Calculated properties

We ran DD-RSH-CAM on interstitial F in C in Fd-3m (remark: a lower state may be missing; this method missed its lab check) and found that its q<sub>max</sub> (stable charge states) is 1 e and its lowest stable charge state is -1 e.

When the P21/c monoclinic phase of ZrO<sub>2</sub> with Sc dopants on 6.25% of cation sites and Ta co-dopants on 6.25% (unstressed, disorder represented by a single Zr<sub>28</sub>Sc<sub>2</sub>Ta<sub>2</sub>O<sub>64</sub> quasirandom cell) is calculated with LDA, the average clamped static dielectric constant is 19.8, the lowest principal static κ at fixed strain is 16.0, the intermediate principal value of the clamped static dielectric tensor is 20.7 and the highest principal static k value at fixed strain is 22.6.

We ran LDA on perovskite SrTiO3 ((001) film clamped to the lattice of CaRuO3, space group I4cm, pseudocubic axes a ≤ b) (remark: not checked against measurements; omits the quantum motion that keeps real SrTiO3 non-polar) and found that its avg. Ti polar shift ∥ a is 0.000 Å, its site-averaged Ti polar displacement δ<sub>b</sub> is 0.000 Å and its site-averaged Ti polar displacement δ<sub>c</sub> is 0.083 Å.

We ran scalar-relativistic r2SCAN on the isolated neutral B–Pb diatomic system (different orbitals for different spins, lowest state found) and found that its ⟨S²⟩(R = 1.8 Å) is 3.75 and its ⟨S²⟩(R = 2 Å) is 3.75.

When acetic acid adsorbed on fluorinated α-Al2O3(0001), with 15.3 bridging F per nm² (adsorbed as the whole molecule, 0.73 per square nanometre) is calculated with rev-vdW-DF2//r2SCAN+rVV10 (remark: not checked against measurements), the energy of adsorption, negative when adsorption is favorable is -0.25 eV.

We ran B2GP-PLYP-D3(BJ)//ωB97X-D3(BJ) on the gas-phase DEA pathway from InH(NH<sub>2</sub>)<sub>2</sub> to the fragment anion NH<sub>2</sub>⁻ and its neutral counterpart InH(NH<sub>2</sub>) (remark: not checked against measurements) and found that its thermodynamic threshold (T = 0 K) is 2.50 eV.

We ran ωB97M-V without VV10//ωB97X-D3(BJ) on gaseous Ru(MeCp) (name: (methylcyclopentadienyl)ruthenium) and found that its total dipole moment is 1.54 D.

We ran HSE06 (partly with r2SCAN force constants) + T-matrix and Boltzmann transport on an Au substitutional on In (Au<sub>In</sub>) in ZnInGaO<sub>4</sub> in R3m, No. 160 (ordered host, 1×10²⁰ defects per cm³ in charge state +2, at 300 K, within the RTA, excluding free-carrier scattering) (remark: the same calculation in r2SCAN missed its lab check on dopants that give free carriers; the defect's scattering is probably a little low; the change in the bonds probably reaches beyond the atoms calculated; the real, disordered material conducts heat much less well) and found that its 50% accumulation frequency of the lattice thermal conductivity is 1.5 THz and its cutoff phonon mean free path for 50% accumulation of κ<sub>lat</sub> is 230 nm.